DFT results

Calculations on rhombohedral Sn<sub>2</sub>SrSb<sub>2</sub> in R-3m with DFT (LDA) yield an E<sub>form</sub> of -0.5 eV/atom.
With DFT-PBEsol, we obtain for tetragonal In<sub>3</sub>AgAu<sub>3</sub>Sb<sub>2</sub> in I-4m2 (-2% biaxial strain parallel to (110)) an average volume per atom of 23 A^3/atom.
With HSE06+D3, we obtain for orthorhombic carbon disulphide (CS<sub>2</sub>) in Pnma (P = 1.5 GPa) a longest S–neighbour distance in the first coordination sphere of 1.540 angstrom and a relative volume change of -19.57 %.
With EAM (force field), we obtain for L10 FeNi ([001], [100] shear strain component = +3.38%) an elastic strain energy of 12.18 meV per atom and a τ of 11.15 GPa.
With rVV10, we obtain for C6H5N3OS in P21 (at 6 GPa) a calculated lowest direct band-gap energy E<sub>dir</sub> of 2.351 eV.
Calculations on monoclinic Rh<sub>2</sub>MnSe<sub>4</sub> in C2/m with DFT-r2SCAN yield a maximum atom-resolved spin moment of 4.279 μB.
Calculations on monoclinic hafnium sesquioxide (Hf<sub>2</sub>O<sub>3</sub>) in C2/m (uniaxial strain ∥ [010]: -0.75%) with DFT-r2SCAN yield a lattice parameter a of 5.401 angstrom, a b lattice parameter of 9.101 angstrom, a lattice parameter c of 5.429 angstrom, a calculated density of 10.48 g/cc, a mean nearest-neighbor separation of 2.135 angstrom and a shortest Hf nearest-neighbour distance of 2.101 angstrom.
With r²SCAN+rVV10+SOC, we obtain for trigonal Nb<sub>3</sub>HfC<sub>2</sub>P<sub>2</sub> in P3m1 a calculated band gap E<sub>g</sub> of 0.0 eV.